formula	space group	system	functional	remark	result
bare Mo(110)	-	full inhibitor layer of pivalic acid (bound by tBuCOOH → C5H9O* + O* + ½ H2), 1.54 nm² cell, 2.6 molecules per nm²	r2SCAN+rVV10	the first product reacted further	E_vac − E_F 3.79 eV
atomic N adlayer on Cu(111)	-	lateral cell area: 0.9 nm²	rev-vdW-DF2	the surface itself rearranges; at best metastable in rev-vdW-DF2; may be far too high, as forms that rebuild the surface were set aside	electron work function at a surface coverage of 8.9 nm⁻² 5.26 eV; adsorbate Bader charge, averaged over the adlayer, at 8.9 adsorbates/nm² -1.08 e; electron work function at a surface coverage of 11.1 nm⁻² 5.64 eV; adsorbate Bader charge, averaged over the adlayer, at 11.1 adsorbates/nm² -1.03 e
moly disilicide (MoSi2)	I4/mmm, No. 139	isolated [110] wire in vacuum, 0.58 nm in diameter,, 9 atoms/cell, cell formula Mo3Si6	PBEsol on rescaled r2SCAN geometries	this method missed its lab check on elements' work functions; partly reconstructed from the ideal cut; counted from a Fermi level inside its gap	electron work function 4.71 eV
titanium disilicide (TiSi2)	Fddd, No. 70	isolated [010] wire in vacuum, 0.95 nm in diameter,, a < b < c setting, 42 atoms per wire unit cell, composition Ti14Si28	RPBE on rescaled r2SCAN geometries	this method missed its lab check on elements' work functions; partly reconstructed from the ideal cut	electron work function 3.80 eV
elemental rhodium (Rh)	Fm-3m, No. 225	freestanding (111) thin film (t = 1.76 nm), slab of 8 atomic layers, ordered H adlayer (8 atoms/nm²) on the top surface	RPBE on rescaled r2SCAN geometries	this method missed its lab check on elements' work functions	work function Φ averaged over both faces 5.02 eV
elemental ruthenium (Ru)	P6_3/mmc, No. 194	freestanding (0001) thin film (t = 1.71 nm), slab of 8 atomic layers, ordered O adlayer (7.9 atoms/nm²) on the top surface	PBEsol on rescaled r2SCAN geometries	this method missed its lab check on elements' work functions	work function Φ averaged over both faces 5.42 eV
NH2 adlayer on the Ni-terminated δ-Ni2Si(100) surface (lattice parameters b < a < c)	-	lateral cell area: 1.05 nm²	rev-vdW-DF2	-	electron work function at a surface coverage of 7.6 nm⁻² 2.80 eV; adsorbate Bader charge, averaged over the adlayer, at 7.6 adsorbates/nm² -0.55 e; electron work function at a surface coverage of 9.6 nm⁻² 2.86 eV; adsorbate Bader charge, averaged over the adlayer, at 9.6 adsorbates/nm² -0.60 e
CH3 on CoSi(100) with mixed Co/Si termination	-	lateral cell area: 1.17 nm²	rev-vdW-DF2	the surface itself rearranges; at best metastable in rev-vdW-DF2	electron work function at a surface coverage of 13.7 nm⁻² 4.19 eV; adsorbate Bader charge, averaged over the adlayer, at 13.7 adsorbates/nm² -0.45 e